MoAlFe₂O₆ (R3) by r2SCAN+U -> shear modulus 89 GPa, Young's modulus 236 GPa
Sc₂CoS₄ (Fd3̄m) by r2SCAN -> shear modulus 36 GPa, Young's modulus 94 GPa
Mo₄Fe₅Mg₃O₁₆ (P1̄) by r2SCAN+U -> shear modulus 68 GPa, Young's modulus 181 GPa
Th₂YO₂Se₃ (I4/mmm) by r2SCAN -> shear modulus 45 GPa, Young's modulus 117 GPa